Computed values

With GGA-PBE, we obtain for B6P5N (space group P31m) a heat of formation of -0.37 eV/atom. With GGA-PBE, we obtain for an O_N center (site 2 of 2) in B3C6N2P (space group P1) (1 in every 8 substituted) a net spin magnetic moment per cell of 1 μB and a largest local spin magnetic moment μ_spin of 0.307 μB. With GGA-PBE, we obtain for the (010) GeSnV surface (space group Fdd2) (11.2-Å-thick slab) a net magnetization of 0.23 Bohr magnetons per atom. Calculations on Cd3GeS4 (space group R3m) with GGA-PBEsol yield a theoretical density of 5.645 g/cc, an average nearest-neighbor distance ⟨dNN⟩ of 2.564 Å, a unit-cell parameter a of 7.629 Å, a c-axis lattice parameter of 9.421 Å, an average bond length from Ge to its 6 closest atoms of 2.707 Å and an average bond length from Cd to its 6 closest atoms of 2.711 Å. With r²SCAN, we obtain for the (10-10) surface of Pt2Si (space group P-62m) (5.6 Å film) an average nearest-neighbor distance ⟨dNN⟩ of 2.370 Å, a distance between the top and bottom atomic planes of the slab of 4.033 Å and a separation of the closest pair of atoms of 2.347 Å. With PBE+D3(BJ), we obtain for a two-dimensional crystal of InSb3SeTe5 (space group Pm) (1 monolayer) (remark: doubtful) a conduction band minimum below the vacuum level of 4.60 eV. With LDA, we obtain for Si4TaTi (space group Amm2) an average DOS within approximately ±0.4 eV of the Fermi level of 0.426 states/eV per atom. With LAK, we obtain for AgRh (space group P4/mmm) (remark: doubtful) an atomic volume of 17.3 A^3/atom. Calculations on a P_i⁰ center in Cl3PY2 (space group P4/mmm) (24-atom host supercell) with GGA-PBEsol yield an average DOS within approximately ±0.4 eV of the Fermi level of 0.322 states/eV per atom. Calculations on a Sb_Mg center in CdMgSSe (space group P3m1) (1 in every 9 substituted) with r²SCAN (remark: doubtful: it includes the strain energy of another functional's geometry) yield a ΔE_sub of 4.76 eV. With r²SCAN, we obtain for CuAl7 (space group C2/m) an average DOS within approximately ±0.4 eV of the Fermi level of 0.351 states/eV per atom. Calculations on the (11-20) Al2GaNP2 surface (space group P3m1) (5.5-Å-thick slab) with MS2 yield a conduction band minimum below the vacuum level of 4.63 eV. With HSE, we obtain for GeSi (space group Pmma) a calculated maximum bandgap in the neighbourhood of the Fermi energy of 0.914 eV and a calculated energy separation between the highest filled and lowest empty states of 0.914 eV. In experiments on Si0.5Ge0.5 (alloy, amorphous), the optical gap is 1.43 eV (film, hydrogenated a-Si,Ge:H, about 50 at.% Ge, magnetron sputtered, Tauc plot). With GGA-PBEsol, we obtain for Li3O16Ti8 (space group P-4m2) a unit-cell parameter a of 5.909 Å and a c-axis lattice parameter of 8.353 Å. With GGA-PBE, we obtain for a Va_O⁰ center (site 2 of 2) in Li4O4Ti (space group Cmcm) (36-atom host supercell) an average outward breathing displacement of the defect's nearest neighbours of 0.096 Å and a greatest distance moved by any host atom of 0.171 Å. Calculations on CoNaO2 (space group Pmmn) with PET-OMat-S (machine-learned potential) (remark: doubtful: it relaxed to a cell whose proportions differ from the given one's by over 8%) yield an atomic volume of 10.6 A^3/atom. Calculations on Ge2Pb3Si (space group P3m1) with PW91 yield an average DOS within approximately ±0.2 eV of the Fermi level of 0.157 states/eV per atom. Calculations on the (100) GeSiTi2 surface (space group C2/m) (6.5-Å-thick slab) with PET-MAD-S 1.6 (machine-learned potential) yield a surface energy σ of 1.03 J m⁻². With revPBE, we obtain for the (101) CuLaOSb surface (space group P4/nmm) (7.6-Å-thick slab) an average DOS within approximately ±0.2 eV of the Fermi level of 0.334 states/eV per atom. With r²SCAN+rVV10, we obtain for the (100) surface of MgSc2Ga2 (space group P4/mbm) (10.8 Å film) an average DOS within approximately ±0.2 eV of the Fermi level of 0.823 states/eV per atom. With r²SCAN, we obtain for Sr3CaSi8 (space group C222) a heat of formation of -0.40 eV/atom. With r²SCAN+rVV10, we obtain for Pb3SSe2 (space group Immm) (remark: doubtful: it includes the strain energy of another functional's geometry) a heat of formation of -0.69 eV/atom. Calculations on the (001) Cr2Si6Ti surface (space group C222) (19.0-Å-thick slab) with rVV10 (remark: doubtful) yield a work function Φ of 4.59 eV. With SCAN, we obtain for an In_i⁰ center in In3P2Sb (space group P2) (24-atom supercell, referenced to the pure elements) (remark: doubtful: it includes the strain energy of another functional's geometry) a formation energy of 2.50 eV.